{"compound": "hexagonal AcAt3(0001) slab", "space_group": "P63/m, no. 176", "system": "12.3 Å slab", "method": "GGA-PBEsol", "E_surf [J/m2]": 0.28}